Within GGA-PBEsol, the (11-20) face of Al2CS [No. 160] (d_slab = 5.1 Å) is found to have an electron work function of 4.43 eV. Within rev-vdW-DF2, the (11-20) face of intermetallic LaY [No. 160] (d_slab = 7.4 Å) is found to have an electron work function of 2.96 eV. The (11-20) face of ruthenium iridium silicide RuIrSi4 [No. 166] (d_slab = 6.0 Å) was studied in LDA, where its electron work function equals 4.84 eV. The (100) face of barium magnesium germanide BaMgGe [No. 129] (d_slab = 6.9 Å) was studied in GGA-PBE, where its electron work function equals 3.11 eV.